{"compound": "antipolar Pbca phase of HfO2 with 12.5% Ce substitution on the cation sublattice", "system": "film constrained in plane to the (001) net of the polar phase, biaxially strained by -2%, own lowest-energy orientation, alloy modeled by one Hf28Ce4O64 SQS", "method": "LDA", "remark": "not checked against measurements", "pseudocubic short-axis length [Å]": 4.932, "intermediate pseudocubic lattice constant [Å]": 5.114, "largest pseudocubic lattice parameter [Å]": 5.227}
{"compound": "amorphous In-Ga-O with In:Ga = 3:1", "system": "108 O atoms, pristine structure from quench run 6", "method": "LAK on r2SCAN geometries", "remark": "such values missed their lab check; a learned potential made the glass", "mean absolute ¹⁷O quadrupolar coupling constant C_Q over all sites [MHz]": 3.20, "⟨abs(C_Q)⟩ of ¹⁷O over the 50 sites with 3 metal–O bonds each [MHz]": 4.42, "⟨abs(C_Q)⟩ of ¹⁷O over the 57 sites with 4 metal–O bonds each [MHz]": 2.12}